[SCAN] MnCoAgSn (F-43m), +1.6% uniaxial strain along [111]: net moment = 1.5 μB/atom